Relaxed structures from a DFT study of the reaction SiH2Cl2(g) → SiHCl2* + H* (dissociative adsorption) at neighbouring atoms of two dimers in one row (bare Ge and bare Ge) on clean Si(001)-2×1

They can include metastable forms and reference structures, such as a clean host or a free molecule. Learned potentials proposed many of the starting structures, and made any amorphous part.

A slab (Cl2Ge2H34Si111), relaxed in r2SCAN+rVV10 with the first 64 atoms held:
149
Lattice="15.3748 0 0 0 15.3748 0 0 0 27.5" pbc="T T F"
H 1.922 0.789 6
H 5.766 0.789 6
H 9.609 0.789 6
H 13.453 0.789 6
H 1.922 3.055 6
H 5.766 3.055 6
H 9.609 3.055 6
H 13.453 3.055 6
H 1.922 4.633 6
H 5.766 4.633 6
H 9.609 4.633 6
H 13.453 4.633 6
H 1.922 6.899 6
H 5.766 6.899 6
H 9.609 6.899 6
H 13.453 6.899 6
H 1.922 8.476 6
H 5.766 8.476 6
H 9.609 8.476 6
H 13.453 8.476 6
H 1.922 10.742 6
H 5.766 10.742 6
H 9.609 10.742 6
H 13.453 10.742 6
H 1.922 12.32 6
H 5.766 12.32 6
H 9.609 12.32 6
H 13.453 12.32 6
H 1.922 14.586 6
H 5.766 14.586 6
H 9.609 14.586 6
H 13.453 14.586 6
Si 1.922 1.922 6.968
Si 5.766 1.922 6.968
Si 9.609 1.922 6.968
Si 13.453 1.922 6.968
Si 1.922 5.766 6.968
Si 5.766 5.766 6.968
Si 9.609 5.766 6.968
Si 13.453 5.766 6.968
Si 1.922 9.609 6.968
Si 5.766 9.609 6.968
Si 9.609 9.609 6.968
Si 13.453 9.609 6.968
Si 1.922 13.453 6.968
Si 5.766 13.453 6.968
Si 9.609 13.453 6.968
Si 13.453 13.453 6.968
Si 0 1.922 8.327
Si 3.844 1.922 8.327
Si 7.687 1.922 8.327
Si 11.531 1.922 8.327
Si 0 5.766 8.327
Si 3.844 5.766 8.327
Si 7.687 5.766 8.327
Si 11.531 5.766 8.327
Si 0 9.609 8.327
Si 3.844 9.609 8.327
Si 7.687 9.609 8.327
Si 11.531 9.609 8.327
Si 0 13.453 8.327
Si 3.844 13.453 8.327
Si 7.687 13.453 8.327
Si 11.531 13.453 8.327
Si 3.887 0 9.673
Si 7.645 -0.001 9.676
Si 11.567 0 9.694
Si 15.339 0.001 9.692
Si 3.88 3.843 9.691
Si 7.653 3.845 9.695
Si 11.572 3.845 9.675
Si 15.331 3.843 9.671
Si 3.889 7.687 9.673
Si 7.645 7.689 9.676
Si 11.569 7.687 9.693
Si 15.341 7.687 9.69
Si 3.88 11.532 9.694
Si 7.653 11.53 9.697
Si 11.57 11.529 9.678
Si 15.332 11.531 9.672
Si 1.938 0 10.939
Si 1.904 3.843 10.936
Si 1.94 7.688 10.939
Si 9.596 7.689 10.943
Si 1.904 11.531 10.94
Si 9.595 15.372 10.946
Si 9.626 3.852 10.95
Si 9.624 11.523 10.956
Si 5.764 0 11.124
Si 13.453 3.842 11.119
Si 5.765 7.687 11.126
Si 13.454 11.532 11.12
Si 13.454 0 11.155
Si 5.763 3.842 11.154
Si 13.458 7.687 11.152
Si 5.765 11.532 11.159
Si 1.92 1.923 12.264
Si 9.608 1.923 12.27
Si 1.921 5.764 12.263
Si 9.605 5.777 12.28
Si 1.921 9.609 12.267
Si 9.605 9.597 12.288
Si 1.919 13.454 12.266
Si 9.609 13.452 12.277
Si 5.765 1.908 12.548
Si 13.453 1.938 12.544
Si 13.459 5.75 12.538
Si 5.766 5.775 12.545
Si 5.763 9.596 12.549
Si 13.457 9.623 12.539
Si 13.452 13.439 12.545
Si 5.76 13.47 12.552
Si 3.735 1.812 13.798
Si 7.79 1.81 13.805
Si 0.103 2.039 13.797
Si 11.428 2.037 13.799
Si 0.106 5.648 13.796
Si 11.44 5.665 13.797
Si 3.737 5.876 13.796
Si 7.783 5.869 13.808
Si 3.735 9.499 13.799
Si 7.784 9.465 13.8
Si 0.104 9.726 13.8
Si 11.445 9.726 13.806
Si 0.103 13.336 13.8
Si 11.434 13.327 13.807
Si 3.732 13.567 13.801
Si 7.79 13.596 13.791
Si 0.968 0 14.526
Si 2.859 3.845 14.53
Si 8.665 3.843 14.518
Si 0.971 7.687 14.525
Si 10.584 7.695 14.543
Si 2.868 11.532 14.545
Si 10.564 15.369 14.521
Ge 8.629 11.528 14.643
Si 3.194 7.686 15.25
Si 3.191 0.004 15.253
Si 8.345 0.007 15.252
Si 0.637 3.843 15.266
Si 10.886 3.851 15.25
Si 0.638 11.531 15.269
Si 10.974 11.527 15.316
Ge 8.296 7.674 15.402
H 7.816 11.534 16.645
Cl 5.53 9.872 17.149
Cl 5.529 13.201 17.123
Si 6.618 11.54 17.552
H 7.034 11.551 18.964
